DFT results

With DD-r²SCAN, we obtain for nickel substituting for indium in bixbyite indium sesquioxide (at the In site with 6 O neighbors (average distance 2.18 Å), spin moment 0 μB in the +1 charge state and 1 μB in the 0 charge state) a (+/0) defect level above the top of the valence band of 1.22 eV and a (+/0) defect level below the bottom of the conduction band of 2.30 eV.
Calculations on the OH⁻-induced splitting of the Si–N bond of the water-solvated silicon nitride cluster Si(NH<sub>2</sub>)(OH)<sub>2</sub>-NHSiH<sub>3</sub> (microsolvated by 3 extra waters, 1 mol/L etchant, associative route) with LC-ωPBE-D3(BJ)/SMD//B3LYP-D4 (remark: this method missed its lab check) yield a reactant-complex free energy at 25 °C, referenced to the free reactants of 7.6 kJ/mol, a Gibbs free energy of the first transition state (Si-O bond formation) relative to the separated reactants at 25 °C of 50.9 kJ/mol, a relative Gibbs energy of intermediate 1 (adduct, 25 °C, separated reactants = 0) of 25.0 kJ/mol, a G(TS2) − G(separated reactants) for H transfer at 25 °C of 40.3 kJ/mol, a relative free energy at 25 °C of the adduct formed as the second intermediate, with the sum of the isolated reactants set to zero of 11.2 kJ/mol and a ΔG(separated reactants → H-transfer TS3) at 25 °C of 10.0 kJ/mol.
Calculations on the etch step (*Ge)2GeF2 + F2(g) → (*Ge)GeF3 + *GeF (F2 breaking the Ge-Ge back bond; once the site has reacted with 1 F2) on Si<sub>0.5</sub>Ge<sub>0.5</sub>(100)-(2×1) surface, each dimer atom capped by one F (surface area of 1.22 nm² per cell) with ωB97M-V//r²SCAN+rVV10 (remark: not checked against measurements; one random arrangement of the alloy) yield a binding energy of the reactant on the surface before reaction (negative if bound) of -0.09 eV, a reaction energy from the separated reactants to the product of -6.15 eV and a reaction energy relative to the separated reactants, at the most favorable site found of -6.24 eV.
With LDA, we obtain for ZrO<sub>2</sub> in the polar orthorhombic Pca2_1 structure doped with Ge at 6.25% of cation sites and containing uncompensated O vacancies at 3.12% of O sites (stress-free, one Zr<sub>30</sub>Ge<sub>2</sub>O<sub>62</sub> SQS, monodomain, 1 = long axis, 3 = polarization direction with fluorite as the nonpolar reference) (remark: not checked against measurements) a stiffness coefficient C11 of 304 GPa, a stiffness coefficient C22 of 312 GPa, a stiffness coefficient C33 of 287 GPa, a stiffness coefficient C23 of 80 GPa, a stiffness coefficient C13 of 62 GPa and a stiffness coefficient C12 of 99 GPa.